Calculated properties

formula & symmetry & theory & result \\
\hline
LuCuSe$_{2}$ (lutetium copper selenide) & P$\bar{4}$2$_{1}$m, #113 & HSE06 & computed least direct gap 1.97 eV \\
CoFe$_{4}$AlO$_{8}$ (cobalt iron aluminum oxide) & R3m, #160 & r2SCAN+U & computed least direct gap 0.55 eV \\
NaLiZn2N2 & P-4m2 & HSE06 & computed least direct gap 1.11 eV \\
half-Heusler CaLiP & F$\bar{4}$3m, #216 & r2SCANh & computed least direct gap 3.01 eV; density 1.90 g/cm³ \\